Simulation summary

pristine m-ZrO2(-111), ordered monolayer of the amine C18H39N (R-NH2 → RNH2*, R = octadecyl), 2.25 molecules per nm², 1 per cell
functional: optB88-vdW on rev-vdW-DF2 geometries
remark: this kind of calculation missed its lab check; such changes were mostly too negative
change in work function on coating (the step in the vacuum level, with no band bending): -1.38 eV

amorphous In-Ga-Zn oxide (In:Ga:Zn = 1:3:2), Ga atom (with a share of the trapped electrons; neighbours O at 1.88, 1.90 and 2.03 Å; nearest metal Zn at 2.47 Å; 1.57 Å from the defect) at an O vacancy holding one H (charge -1; as H on metal; the missing O was bonded to 1 Ga and 3 Zn; nearest metals Ga at 1.6 Å, Zn at 1.6 Å, Ga at 2.0 Å, Ga at 3.2 Å and Ga at 3.3 Å)
functional: r²SCAN
remark: a learned potential made the glass; it may ionize in a larger cell; metals trap two of the electrons, and in HSE06 such forms are almost never as stable as charge +1
gain of s electrons in the atom's sphere (relative to the same atom without the defect): 0.15

Nb impurity replacing Hf at the 180° DW on (010) in the polar o-phase (Pca2_1) of HfO2, with the tetragonal pattern reversed and the polar layers in register, which is locally Pbca, charge +1, defect at (0, 0, 0) of the non-polar parent's cell, one defect per 53 Å² of wall
functional: PBEsol on r2SCAN+rVV10 geometries
remark: not checked against measurements; uncorrected for its images' field, which can attract the wall
binding energy to the wall (positive if they attract): -0.005 eV
size of its energy difference between the two domains: 0.000 eV

a free-standing (101) film of 4 cation layers cut from polar orthorhombic (Pca21) HfO2, polar axis c, bare
functional: r2SCAN+rVV10
remark: not checked against measurements; the k-mesh can miss a band edge
ionisation energy (polarization's positive face): 5.24 eV
ionisation energy (polarization's negative face): 6.38 eV
electron affinity (polarization's positive face): 1.93 eV
electron affinity (polarization's negative face): 3.07 eV
theoretical band gap (counting any surface states): 3.31 eV

the reaction Ru(chd)(CO)* → Ru(chd)* + CO* on Ru/Si-terminated CsCl-type RuSi(110), chd: 1,3-cyclohexadiene
functional: RPBE//rev-vdW-DF2
activation barrier from the adsorbed reactant: 0.78 eV

otherwise clean Si(001)-2×1, loss peak (mostly the antisymmetric Si-H stretch of SiH2 bonded to Ge and Si) in the infrared difference spectrum (after less before, reacting groups only, field normal to the surface, 20 cm-1 line width) of the step SiH2* → SiH* + H* (bridging neighbouring atoms of two dimers in one row (Si and Ge)), 2.4 nm² cell
functional: r2SCAN+rVV10
remark: the product may have lower forms
harmonic wavenumber: 2179 cm-1

ion-pair production in the gas phase (e + BCl2(NCO) → BCl2⁺ + NCO⁻ + e)
functional: r2SCAN-D4//ωB97X-D3(BJ)
remark: not checked against measurements
thermochemical threshold energy at 0 K: 9.58 eV

amorphous In-Ga oxide (In:Ga = 1:2), Ga atom (bonded to 4 O; to 5 O without the defect; 2.25 Å from the defect) at an O vacancy holding one H (charge -1; as H on metal; the missing O was bonded to 4 Ga; nearest metals Ga at 1.7 Å, Ga at 2.0 Å, Ga at 2.2 Å, Ga at 2.2 Å and Ga at 3.3 Å)
functional: HSE06 on r2SCAN geometries
remark: such values missed their lab check; a learned potential made the glass; it may ionize in a larger cell; metals trap two of the electrons, and in HSE06 such forms are almost never as stable as charge +1
quadrupole coupling C_Q of ⁷¹Ga: 19.8 MHz

β-Si3N4(0001) with 6.0 OH and 6.0 NH per nm², reaction O-H* + MoF6 → O-MoF5* + HF, 1.50 nm² cell, gas at 10 Pa
functional: transition-state theory on HSE06-D3(BJ)//r2SCAN+rVV10
remark: r2SCAN+rVV10 missed its lab check on sticking probabilities; the slab has a lower form
log10 of the reverse rate constant in s⁻¹ (250 °C): 3.8
log10 of the reaction probability per collision (250 °C): -9.1

Zn/Hf co-doped rocksalt GaN with 25% Zn and 25% Hf on the cation sites, stress-free, one quasi-random Ga24Zn12Hf12N48 cell
functional: HSE06 on r2SCAN+rVV10 geometries
remark: the same calculation in r2SCAN+rVV10 missed its lab check
energy relative to the wurtzite phase: 401.0 meV per formula unit

α-alumina in R-3c, Ge_{Al}–Va_{O} complex, in its lowest form at each charge
functional: HSE06
remark: the supercell may bias an open shell's anisotropy; not checked against measurements
lowest principal value of the elastic dipole (positive if it expands the crystal) (charge 0): 6.2 eV
middle principal value of the elastic dipole (positive if it expands the crystal) (charge 0): 8.4 eV
highest principal value of the elastic dipole (positive if it expands the crystal) (charge 0): 11.3 eV

GaN(10-10) at zero adsorbate coverage, etch step *GaCl + Cl2(g) → *GaCl-Cl + Cl (on 1 N) (Cl2 splitting its Cl-Cl bond; once the site has reacted with 1 Cl2), 0.99 nm² cell
functional: rev-vdW-DF2//r2SCAN+rVV10
remark: not checked against measurements; a barrierless path may exist; a higher saddle may lie on the way; a lower path may exist; other bonds change too; the product is barely a minimum; the product isn't quite the equation's; the saddle covers only a later part of the step; the saddle covers only part of the step
reverse barrier: 0.01 eV

BF2 + Br⁻ channel of DEA to gaseous BF2Br
functional: ωB97M-V//ωB97X-D3(BJ)
remark: not checked against measurements
thermochemical threshold energy at 0 K: 1.18 eV

Mo(cyclo[CCHCHCHCHCH]) adsorbed on Si-terminated hexagonal MoSi2(10-11)
functional: r2SCAN+rVV10//rev-vdW-DF2
remark: the same calculation in rev-vdW-DF2 missed its lab check
formation energy (against Mo(s), CH4(g) and H2(g)): 6.37 eV

dissociation of adsorbed HCHO into adsorbed CH2 and O on Pt(111)
functional: optB88-vdW//rev-vdW-DF2
remark: not checked against measurements
reaction energy (each species adsorbed separately): 0.22 eV

clean Ge(001)-2×1, strained by −1.5% in its plane, reaction Si2H6(g) → Si2H5* + H* (dissociative adsorption) at the two atoms of one dimer (bare Ge and bare Ge), 2.48 nm² cell
functional: HSE06-D3(BJ)//r2SCAN+rVV10
remark: not checked against measurements
adsorption energy before reaction (negative if bound): -0.76 eV
reaction energy (from the separated reactants to the product): -1.94 eV